First-principles data

Crystal & Case & Method & Remark & BE(W 4f7/2) relative to the Fermi edge with single-line experimental calibration [eV] & ΔEB(W 4f7/2) relative to the substrate line [eV] \\
\hline
pristine W(110) & surface W atom (bonded to H and 10 W; level with the adsorbate-free surface's top heavy atom; one of 2 alike) beside the adsorbed product of the step EtSH → SEt* + H* (EtSH dissociates at a bond to H), 0.88 nm⁻² coverage & PBEsol ΔSCF on r2SCAN+rVV10 geometries & its lab check passed, but had no case like this; the product may have lower forms & 31.20 & -0.20 \\